With PBEsol, we obtain for Pd1 Pt1 Si2 (space group Pmn21) a N(E) within ~0.2 eV of EF of 0.243 states/eV per atom.

With SevenNet-l3i5 (machine-learned potential), we obtain for the (001) facet of MnP-type nickel monosilicide (5.6 Å film) an E_surf of 1.8 J/m².

Calculations on hessite (silver telluride) with PBEsol yield a N(E) within ~0.4 eV of EF of 0.140 states/eV per atom.

Calculations on the (010) facet of Mo2 Ti1 (space group Fmmm) (9.1 Å film) with r2SCAN yield a work function of 4.6 eV.

With r2SCAN, we obtain for the (100) facet of lutetium nickel borocarbide (LuNi2B2C) (space group I4/mmm) (3.4 Å film) (remark: doubtful: it includes the strain energy of another functional's geometry) an E_surf of 2.4 J/m².

Calculations on CoNiSi4 (space group P4/mmm) with PBE yield a N(E) within ~0.2 eV of EF of 0.189 states/eV per atom.

Calculations on the (11-20) facet of copper chromium disulfide (CuCrS2) (space group R3m) (3.5 Å film) with LDA yield a highest spin magnetic moment among all atomic sites of 3.241 μB.

Calculations on the (100) facet of Al3 As1 N2 (space group Imm2) (4.9 Å film) with PBE+D3(BJ) yield a calculated energy gap of 0.9 eV.

Calculations on As substituting for Si (site 4 of 4) in ZrTiSi4 (space group Amm2) (1 in 20) with PBEsol yield an a-axis lattice constant of 3.612 Å, a unit cell dimension b of 3.604 Å, a lattice constant c of 14.05 Å, an average distance from the dopant site to its 10 nearest neighbors of 2.764 Å and a change in average atomic volume of 0.735 %.

With HSE06@PBE, we obtain for phenacite-type germanium nitride a calculated lowest direct bandgap of 3.717 eV.

With PBEsol, we obtain for the (10-10) facet of Co2 Rh1 (space group P-3m1) (6.7 Å film) a work function of 5.0 eV.

Calculations on antimony telluride (Sb2Te3) (space group R-3m) with LDA (remark: doubtful: it includes the strain energy of another functional's geometry) yield a formation energy per atom of -0.1 eV atom⁻¹. Experimentally, it has a formation enthalpy of -56.5 kJ/mol (rhombohedral, 298 K).

With rev-vdW-DF2, we obtain for a sheet of GeO (space group P4/nmm) (2 layers) a CBM effective mass of 0.38 m_e.

Calculations on MgCd3O4 (space group Pm-3m) with PBE (remark: doubtful: the cell and its end members may not have kept one structure) yield a ΔH_mix relative to CdO (Fm-3m) and MgO (Fm-3m) of 94.89 meV atom⁻¹.

With r2SCAN, we obtain for ordered Ga1.5Al0.5O3 (space group R3) an a-axis lattice constant of 4.927 Å and a lattice constant c of 13.31 Å.

With PBEsol, we obtain for neutral antisite germanium on the silicon sublattice (site 1 of 2) in Ca1 Ge2 Mg1 Si2 (space group R3m) (24-atom cell) an average nearest-neighbor outward relaxation at the defect site of 0.027 Å and a maximum displacement of a host atom from its unrelaxed position of 0.070 Å.